| crystal | system | theory | remark | result |
|---|---|---|---|---|
| bare Cu(111) surface | (cyclopentadienyl)tris(dimethylamido)hafnium adsorbed on a full inhibitor layer of 3-hexyne (bound by hexyne → C6H9* + ½ H2; 2.7 per nm²), lateral cell area: 1.48 nm² | transition-state theory on r2SCAN+rVV10 | not checked against measurements; the inhibitors move aside, over an unknown barrier; with estimated vibrations | Arrhenius activation energy E_a,des for desorption of the intact molecule, T = 250 °C 0.74 eV; log10 A (s⁻¹), molecular desorption, 250 °C 19.1; log10 of the molecular desorption rate constant in s⁻¹ at 150 °C 10.3; log10 of the molecular desorption rate constant in s⁻¹ at 250 °C 12.0 |
| TiN(100) (clean surface) | dicarbonyl(cyclopentadienyl)cobalt adsorbed, lateral cell area: 1.16 nm² | transition-state theory on rev-vdW-DF2//r2SCAN+rVV10 | not checked against measurements; the adsorbed molecule has a nearly broken bond | Arrhenius activation energy E_a,des for desorption of the intact molecule, T = 250 °C 1.85 eV; log10 of the molecular desorption rate constant in s⁻¹ at 150 °C -4.6; log10 of the molecular desorption rate constant in s⁻¹ at 250 °C -0.4; log10 of the molecular desorption rate constant in s⁻¹ at 350 °C 2.5; log10 of the molecular desorption rate constant in s⁻¹ at 450 °C 4.5 |
| bare W(110) | H2O adsorbed on a full inhibitor layer of hexafluoroacetylacetone (enol) (bound by Hhfac → C5HO2F6* + ½ H2; 2.0 per nm²), 1.48 nm² cell | transition-state theory on optB88-vdW//r2SCAN+rVV10 | r2SCAN+rVV10 missed its lab check on layers' densities and losses | Arrhenius activation energy E_a,des for desorption of the intact molecule, T = 250 °C 0.92 eV; log10 of the molecular desorption rate constant in s⁻¹ at 150 °C 5.2; log10 of the molecular desorption rate constant in s⁻¹ at 250 °C 7.3; log10 of the molecular desorption rate constant in s⁻¹ at 350 °C 8.7; log10 of the molecular desorption rate constant in s⁻¹ at 450 °C 9.7 |
| amorphous SiO₂ surface bearing 4.1 OH groups per nm² | tricarbonyl(trimethylenemethane)ruthenium adsorbed on a full inhibitor layer of HCOOH (bound by HCOOH + OH* → CHO2* + H2O; 4.1 per nm²), less one molecule per cell,, lateral cell area: 1.45 nm² | transition-state theory on HSE06-D3(BJ)//r2SCAN+rVV10 | not checked against measurements; one patch of a glass that a learned potential made; the slab has a lower form; with estimated vibrations | Arrhenius activation energy E_a,des for desorption of the intact molecule, T = 250 °C 0.48 eV; log10 of the molecular desorption rate constant in s⁻¹ at 150 °C 11.9; log10 of the molecular desorption rate constant in s⁻¹ at 250 °C 13.0 |
| amorphous Si3N4 with 4.3 NH2 and 4.3 NH per nm² | (cyclopentadienyl)tris(dimethylamido)hafnium adsorbed on a full inhibitor layer of acetylacetone (enol) (bound by Hacac + NH2* → C5H7O2* + NH3; 3.4 per nm²), less one molecule per cell,, 1.16 nm² cell | transition-state theory on r2SCAN+rVV10 | not checked against measurements; one patch of a glass that a learned potential made; the slab has a lower form; with estimated vibrations | Arrhenius activation energy E_a,des for desorption of the intact molecule, T = 250 °C 0.80 eV; log10 A (s⁻¹), molecular desorption, 250 °C 19.1; log10 of the molecular desorption rate constant in s⁻¹ at 150 °C 9.6; log10 of the molecular desorption rate constant in s⁻¹ at 250 °C 11.4; log10 of the molecular desorption rate constant in s⁻¹ at 350 °C 12.7 |
| bare Ru(0001) | RuO4 adsorbed on a full inhibitor layer of 3-hexyne (bound by hexyne → C6H9* + ½ H2; 3.2 per nm²), 1.57 nm² cell | transition-state theory on r2SCAN+rVV10 | not checked against measurements; the adsorbed precursor is ionized, so this holds only at about one per cell; with estimated vibrations | Arrhenius activation energy E_a,des for desorption of the intact molecule, T = 250 °C 0.96 eV; log10 A (s⁻¹), molecular desorption, 250 °C 15.4; log10 of the molecular desorption rate constant in s⁻¹ at 150 °C 4.0; log10 of the molecular desorption rate constant in s⁻¹ at 250 °C 6.2; log10 of the molecular desorption rate constant in s⁻¹ at 350 °C 7.6 |
| native oxide of molybdenum, modeled as amorphous MoO₃ with 4.1 OH per nm² | MoO2Cl2 adsorbed, lateral cell area: 1.46 nm² | transition-state theory on HSE06-D3(BJ)//r2SCAN+rVV10 | not checked against measurements; one patch of a glass that a learned potential made | Arrhenius activation energy E_a,des for desorption of the intact molecule, T = 250 °C 0.71 eV; log10 of the molecular desorption rate constant in s⁻¹ at 150 °C 9.1; log10 of the molecular desorption rate constant in s⁻¹ at 250 °C 10.8; log10 of the molecular desorption rate constant in s⁻¹ at 350 °C 11.9; log10 of the molecular desorption rate constant in s⁻¹ at 450 °C 12.6 |
| bare Mo(110) surface | butylamine adsorbed, lateral cell area: 1.12 nm² | transition-state theory on optB88-vdW//r2SCAN+rVV10 | not checked against measurements | Arrhenius activation energy E_a,des for desorption of the intact molecule, T = 250 °C 1.49 eV; log10 of the molecular desorption rate constant in s⁻¹ at 150 °C 0.1; log10 of the molecular desorption rate constant in s⁻¹ at 250 °C 3.5; log10 of the molecular desorption rate constant in s⁻¹ at 350 °C 5.8; log10 of the molecular desorption rate constant in s⁻¹ at 450 °C 7.4 |
| bare Co(0001) surface | trimethylaluminium adsorbed, lateral cell area: 0.84 nm² | transition-state theory on rev-vdW-DF2//r2SCAN+rVV10 | this method missed its lab check on desorption; a lower, reacted state exists; the adsorbed molecule has a nearly broken bond | Arrhenius activation energy E_a,des for desorption of the intact molecule, T = 250 °C 1.30 eV; log10 of the molecular desorption rate constant in s⁻¹ at 150 °C 2.4; log10 of the molecular desorption rate constant in s⁻¹ at 250 °C 5.4; log10 of the molecular desorption rate constant in s⁻¹ at 350 °C 7.4; log10 of the molecular desorption rate constant in s⁻¹ at 450 °C 8.8 |
| amorphous HfO₂ surface bearing 6.7 OH groups per nm² | tetrakis(dimethylamido)hafnium adsorbed on a full inhibitor layer of chlorotrimethylsilane (bound by SiMe3Cl + H* → SiC3H9* + HCl; 2.5 per nm²), less one molecule per cell,, lateral cell area: 1.19 nm² | transition-state theory on HSE06-D3(BJ)//r2SCAN+rVV10 | not checked against measurements; one patch of a glass that a learned potential made; with estimated vibrations | Arrhenius activation energy E_a,des for desorption of the intact molecule, T = 250 °C 1.17 eV; log10 of the molecular desorption rate constant in s⁻¹ at 150 °C 5.1; log10 of the molecular desorption rate constant in s⁻¹ at 250 °C 7.8; log10 of the molecular desorption rate constant in s⁻¹ at 350 °C 9.6 |
| amorphous Al2O3 with 7.2 OH per nm² | MoOCl4 adsorbed on a full inhibitor layer of (dimethylamino)trimethylsilane (bound by SiMe3(NMe2) + H* → SiC3H9* + C2H7N; 2.7 per nm²), 1.11 nm² cell | transition-state theory on optB88-vdW//r2SCAN+rVV10 | not checked against measurements; one patch of a glass that a learned potential made; the slab has a lower form; with estimated vibrations | Arrhenius activation energy E_a,des for desorption of the intact molecule, T = 400 °C 0.77 eV; log10 of the molecular desorption rate constant in s⁻¹ at 250 °C 9.1; log10 of the molecular desorption rate constant in s⁻¹ at 400 °C 10.8; log10 of the molecular desorption rate constant in s⁻¹ at 550 °C 11.8 |
| disordered RuO₂ adlayer on Ru(0001) with surface OH coverage of 3.8 per nm² (model of native RuOx on Ru) | MoOCl4 adsorbed, lateral cell area: 1.57 nm² | transition-state theory on r2SCAN+rVV10 | not checked against measurements; includes a rearrangement of the surface; its electronic state is in doubt; one patch of a glass that a learned potential made; with estimated vibrations | Arrhenius activation energy E_a,des for desorption of the intact molecule, T = 250 °C 2.59 eV; log10 A (s⁻¹), molecular desorption, 250 °C 18.4; log10 of the molecular desorption rate constant in s⁻¹ at 150 °C -12.5; log10 of the molecular desorption rate constant in s⁻¹ at 250 °C -6.5; log10 of the molecular desorption rate constant in s⁻¹ at 350 °C -2.6; log10 of the molecular desorption rate constant in s⁻¹ at 450 °C 0.3 |
| bare Ir(111) surface | tricarbonyl(trimethylenemethane)ruthenium adsorbed, lateral cell area: 1.02 nm² | transition-state theory on optB88-vdW//r2SCAN+rVV10 | not checked against measurements; the adsorbed molecule has a nearly broken bond | Arrhenius activation energy E_a,des for desorption of the intact molecule, T = 250 °C 2.92 eV; log10 of the molecular desorption rate constant in s⁻¹ at 150 °C -16.1; log10 of the molecular desorption rate constant in s⁻¹ at 250 °C -9.4; log10 of the molecular desorption rate constant in s⁻¹ at 350 °C -4.9; log10 of the molecular desorption rate constant in s⁻¹ at 450 °C -1.7 |
| hydroxylated hexagonal La₂O₃(0001) slab with a surface OH concentration of 10.0 nm⁻² | aniline adsorbed, lateral cell area: 1.20 nm² | transition-state theory on optB88-vdW//r2SCAN+rVV10 | not checked against measurements; includes a rearrangement of the surface; the slab has a lower form; the surface has many forms, and lower ones may exist | Arrhenius activation energy E_a,des for desorption of the intact molecule, T = 250 °C 1.01 eV; log10 of the molecular desorption rate constant in s⁻¹ at 150 °C 5.7; log10 of the molecular desorption rate constant in s⁻¹ at 250 °C 8.0; log10 of the molecular desorption rate constant in s⁻¹ at 350 °C 9.6; log10 of the molecular desorption rate constant in s⁻¹ at 450 °C 10.7 |
| clean TiSi₂(001) with the C54 structure | butanethiol adsorbed, lateral cell area: 1.57 nm² | transition-state theory on rev-vdW-DF2//r2SCAN+rVV10 | not checked against measurements; the slab has a lower form | Arrhenius activation energy E_a,des for desorption of the intact molecule, T = 250 °C 1.29 eV; log10 of the molecular desorption rate constant in s⁻¹ at 150 °C 2.6; log10 of the molecular desorption rate constant in s⁻¹ at 250 °C 5.5; log10 of the molecular desorption rate constant in s⁻¹ at 350 °C 7.5; log10 of the molecular desorption rate constant in s⁻¹ at 450 °C 8.9 |